Calculated properties

Sr₃MoTe₅ (P2₁/m) / DFT (r2SCAN) / D_calc: 5.35 g cm⁻³ / formation energy with respect to competing phases: 33 meV per atom / cohesive energy Ec: 3.91 eV atom⁻¹ / N(EF): 0.07 per eV per atom
RuNb₂O₇ (C2/c) / r2SCAN+rVV10 / D_calc: 5.79 g cm⁻³ / formation energy with respect to competing phases: 42 meV per atom / cohesive energy Ec: 6.40 eV atom⁻¹